Ra6Hf5TiO18 [C2/m]; r2SCAN, of the electrons alone, at long wavelengths; birefringence 0.002; real part of the refractive index 2.154
perovskite calcium titanium trioxide [Pnma]; r2SCAN with the gap of HSE06, with independent particles; largest principal refractive index in the long-wavelength limit 2.23; E0 (Wemple-DiDomenico model) 7.1 eV
LiCu2TaTe4 [P-42m], carriers: holes, per-atom: 0.1; r2SCAN; r2SCAN Tc for p-type doping of 0.1 holes per atom 2.0 K; r2SCAN superconducting transition temperature from anisotropic theory with 0.1 holes per atom 1.9 K; λ (r2SCAN, 0.1 holes/atom) 0.67; ω_log (r2SCAN, 0.1 holes/atom) 6.4 meV
Lu3BiTi4O14 [R-3m]; r2SCAN+U; ΔHf -3.3 eV per atom
YInS2 [R-3m]; HSE06; ΔHf -1.6 eV per atom
CsPd2P2(102) surface [I4/mmm]; r2SCAN; surface formation energy 0.5 J m⁻²
CdAs2Cl2 [R-3m]; Meep, on r2SCAN with the gap of HSE06; wire-grid extinction ratio (ER) at λ = 193 nm 29.1 dB; WGP transmission T (λ = 193 nm) 28 %
Zn9Ga4Te11 [Pm]; r2SCAN+rVV10; calculated E_gap 0.4 eV
Te2Se [C2/m]; r2SCAN+rVV10, for the best-conducting or the mean polarisation; ħω_p of the lowest plasmon (most conductive polarisation or polarisation average) 6.16 eV
aluminium monosulfide [R-3m]; optB86b-vdW; ρ 2.24 g cm⁻³; energy above the convex hull of competing phases 36 meV per atom
Ni2Sc8N8H [C2/m]; r2SCAN, with independent particles; extinction coefficient k of the film at 193 nm 1.52; index of refraction of the film at 193 nm 2.24
lanthanum(III) tungstate [Pbcn]; r2SCAN0; ΔHf -2.8 eV per atom [experiment: La2W3O12 (C2/c): formation enthalpy -4540 kJ/mol]